Computed values

compound  system  method  magnetic moment per atom [μB/atom]
full-Heusler Co2CrGe(110) slab  6.0 Å thick film  DFT-HSE06  1.33